Simulation summary

The reaction O-H* + TiBr4 → O-TiBr3* + HBr on amorphous SiO2 with 4.1 OH per nm² (1.45 nm² cell) was studied in rev-vdW-DF2//r²SCAN+rVV10 (remark: r2SCAN+rVV10 missed its lab check on barriers; a higher saddle may lie on the way; a lower path may exist; one patch of a glass that a learned potential made; the slab has a lower form), where its transition-state energy (relative to the separated reactants) equals -0.10 eV.

Within HSE06 on r²SCAN geometries, an O atom (neighbours Zn at 1.85 Å (which has 4 O), Ga at 2.05 Å (6 O), In at 2.07 Å (6 O), Zn at 2.10 Å (6 O); H at 2.22 Å; 2.22 Å from the defect) at interstitial H (charge -1; as H on metal; nearest metals Ga at 1.5 Å, Zn at 2.5 Å, In at 2.6 Å, Zn at 2.9 Å and In at 3.3 Å) in non-crystalline InGaZnO₄ formed by cooling at 270 kelvin per picosecond (remark: such values missed their lab check; a learned potential made the glass; usually not the lowest form at this charge) is found to have a quadrupole coupling C_Q of ¹⁷O of 1.94 MHz and a field-gradient asymmetry η of 0.60.